galena (lead monosulfide) was studied in rev-vdW-DF2, where its compression modulus equals 52 GPa. In experiments on it, the bulk modulus is 58.6 GPa (galena, 298 K, adiabatic, from single-crystal constants). The (110) surface of TaMn2Al [Fm-3m] (8.4 Å film) was studied in LDA, where its calculated Eg equals 0.00 eV. The (11-20) facet of Co-Au-In-Al compound CoAuIn₂Al₂ [R-3m] (8.4-Å-thick slab) was studied in PBE (remark: doubtful), where its D(E) averaged from about 0.2 eV below to about 0.2 eV above EF equals 0.632 states/eV per atom. The (001) facet of rock-salt silver monochloride [Fm-3m] (10.9-Å-thick slab) was studied in LDA, where its conduction band minimum below the vacuum level equals 5.02 eV. In the lab, AgCl (Fm-3m) shows an electron affinity of 3 eV. Within LDA, the (11-20) facet of Fe₂SeTe [P-6m2] (4.0-Å-thick slab) is found to have a D(E) averaged from about 0.2 eV below to about 0.2 eV above EF of 1.643 states/eV per atom, a spin polarization near EF of -34.44 % and a largest on-site spin moment of 3.235 μ_B. An antimony substitutional on hafnium in hafnon (hafnium(IV) silicate) (1/6 substitution) was studied in PBEsol (remark: doubtful), where its cell spin magnetic moment equals 0.000 μ_B and its largest on-site spin moment equals 0.000 μ_B. The (11-20) facet of magnesium cadmium zinc telluride MgCd₂Zn₂Te₅ [R3m] (6.7-Å-thick slab) was studied in LDA, where its ionization energy equals 5.47 eV. Within PET-OMat-S (machine-learned potential), the Co-Ni-Cu compound CoNiCu [Imm2] is found to have a V/N of 11.1 A^3/atom. Within PBEsol, the (100) surface of FeSbAs [Pmn21] (6.0 Å film) (remark: doubtful) is found to have a mean nearest-neighbour distance of 2.312 angstrom, a film thickness t from the outermost nuclear positions of 4.514 angstrom and a shortest interatomic distance of 2.223 angstrom. A palladium substitutional on nickel (site 1 of 2) in platinum nickel silicide PtNi₃Si₈ [P4/mmm] (1/6 substitution) was studied in PBE, where its a-axis lattice constant equals 3.972 angstrom, its c-axis lattice parameter equals 11.05 angstrom, its mean dopant–neighbour distance over the 8 closest atoms equals 2.489 angstrom and its relative change in volume per atom equals 2.572 %. Within LDA, the zinc cadmium telluride ZnCdTe₂ [P-4m2] is found to have a V/N of 29.8 A^3/atom. Within PBE+D3(BJ), the (100) facet of gallium aluminum oxide GaAlO₃ [Pmn2₁] (6.1-Å-thick slab) (remark: doubtful: it includes the strain energy of another functional's geometry) is found to have a surface energy γ of 0.99 J/m2. Within r2SCAN, the (010) facet of rubidium palladium selenide Rb₂Pd₃Se₄ [Fddd] (8.3-Å-thick slab) is found to have a work function φ of 4.47 eV. Within PBEsol, the (11-20) facet of Nb-Al compound NbAl [P-6m2] (5.9-Å-thick slab) (remark: doubtful) is found to have a D(E) averaged from about 0.2 eV below to about 0.2 eV above EF of 0.819 states/eV per atom. Within PBE, the (100) facet of Cu₂ScN₂I [I-4m2] (8.1-Å-thick slab) is found to have a D(E) averaged from about 0.2 eV below to about 0.2 eV above EF of 0.452 states/eV per atom. Within SevenNet-0 (machine-learned potential), a neutral missing sulfur atom in 2H-tungsten(IV) sulfide [P6₃/mmc] (supercell size: 24 atoms, chemical potential limit: S-rich) (remark: doubtful: it includes the strain energy of another functional's geometry) is found to have a formation energy of 3.03 eV.